Calculations on zinc-blende AlSb(110) surface (slab thickness = 10.9 Å) with DFT (PBEsol) yield an electron affinity of 4.43 eV. Experiment gives it an electron affinity of 3.65 eV (single crystal, (110) face, photoelectric threshold minus gap). With PBEsol+D3, we obtain for monoclinic SnSiO4(010) surface (P2_1/c) (slab thickness = 6.8 Å) an electron affinity of 5.83 eV. With DFT (PBE), we obtain for β-BaCu2S2(100) surface (slab thickness = 5.8 Å) an electron affinity of 3.48 eV. Calculations on the (11-20) surface of CsSbF6 (R-3) (3.8 Å film) with r2SCAN meta-GGA (remark: doubtful) yield an electron affinity of 3.31 eV. Calculations on rhombohedral NaBiS2(11-20) surface (R-3m) (slab thickness = 8.1 Å) with HSE06@PBE yield an electron affinity of 2.69 eV. Calculations on the (11-20) surface of ScGaN2 (R-3m) (4.6 Å film) with DFT-LDA yield an electron affinity of 3.91 eV. Calculations on monoclinic BaAu2PbO4(010) surface (C2/m) (slab thickness = 3.8 Å) with revPBE yield an electron affinity of 4.43 eV. With r2SCAN+D3(BJ), we obtain for tetragonal Cs2BrI(110) surface (P4/mmm) (slab thickness = 15.5 Å) an electron affinity of 0.96 eV. Calculations on rhombohedral SnSiGe2(11-20) surface (R3m) (slab thickness 8.3 Å, H-passivated) with DFT (PBE) yield an electron affinity of 3.63 eV. With r2SCAN+D3(BJ)-ATM, we obtain for an isolated sheet of monoclinic In3TeSeS (Cm) (thickness of 2 layers) (remark: doubtful) an electron affinity of 4.30 eV. Calculations on fluorite-type SrF2(311) surface (slab thickness = 13.9 Å) with LAK (remark: doubtful: the cell's symmetry or starting geometry may have kept it from a lower structure) yield an electron affinity of 1.20 eV. Calculations on an isolated sheet of Ga6Se3TeS2 with PBE+D4 yield an electron affinity of 3.58 eV.